According to HSE06 with spin–orbit coupling, p-type conduction in TiP$_2$O$_6$F$_2$ [P$\bar{3}$m1] has a thermopower at 300 K for a doping level of 1e+18 cm⁻³ of 638 μV K⁻¹, a thermopower at 300 K for a doping level of 1e+19 cm⁻³ of 440 μV K⁻¹, a thermopower at 300 K for a doping level of 1e+20 cm⁻³ of 243 μV K⁻¹ and a thermopower at 300 K for a doping level of 1e+21 cm⁻³ of 64 μV K⁻¹.

At the r2SCAN+rVV10 level, ZrSe$_2$ [R$\bar{3}$m] shows an upper limit of the phonon spectrum of 264 1/cm, a highest Γ-point LO phonon wavenumber of 263 1/cm, a mean phonon frequency of 147 1/cm, a θ$_D$ (from mean phonon frequency) of 283 K, a maximum phonon gap width Δω$_{max}$ of 0 1/cm and a zero-point vibrational energy (ZPVE) of 27.4 meV/atom.

At the r2SCAN+rVV10 level, alpha-CsCl [Pm$\bar{3}$m] shows a Cs-projected mean phonon frequency of 60 1/cm and a Cl-projected mean phonon frequency of 117 1/cm.

According to HSE06 with spin–orbit coupling, n-type carriers in Ga$_3$Sr$_3$N$_5$ [P$\bar{1}$] has a thermopower at 900 K for a doping level of 1e+18 cm⁻³ of -456 μV K⁻¹, a thermopower at 900 K for a doping level of 1e+19 cm⁻³ of -262 μV K⁻¹ and a thermopower at 900 K for a doping level of 1e+20 cm⁻³ of -101 μV K⁻¹.

According to r2SCAN+U, W$_3$Ba$_2$O$_{10}$ [C2/m] has a nearest-neighbour bond length d(W–O) of 1.79 angstrom and a nearest-neighbour bond length d(Ba–O) of 2.66 angstrom.

According to r2SCAN+rVV10, CdSmCsSe$_3$ [Cmcm] (at 300 K) has a lattice thermal conductivity κ$_L$ in the a direction of 1.9 W/m-K, a lattice contribution to the b-axis thermal conductivity of 0.57 W/m-K and a c-axis lattice thermal conductivity of 1.2 W/m-K.

According to HSE06 with spin–orbit coupling, p-type conduction in Cu$_3$TlSe$_2$ [C2/m] has a thermopower at 600 K for a doping level of 1e+18 cm⁻³ of 546 μV K⁻¹, a thermopower at 600 K for a doping level of 1e+19 cm⁻³ of 408 μV K⁻¹, a thermopower at 600 K for a doping level of 1e+20 cm⁻³ of 216 μV K⁻¹ and a thermopower at 600 K for a doping level of 1e+21 cm⁻³ of 70 μV K⁻¹.

According to HSE06 with spin–orbit coupling, n-type carriers in Sc$_2$Se$_3$O$_9$ [P6$_3$/m] has a thermopower at 300 K for a doping level of 1e+18 cm⁻³ of -528 μV K⁻¹, a thermopower at 300 K for a doping level of 1e+19 cm⁻³ of -331 μV K⁻¹, a thermopower at 300 K for a doping level of 1e+20 cm⁻³ of -152 μV K⁻¹ and a thermopower at 300 K for a doping level of 1e+21 cm⁻³ of -34 μV K⁻¹.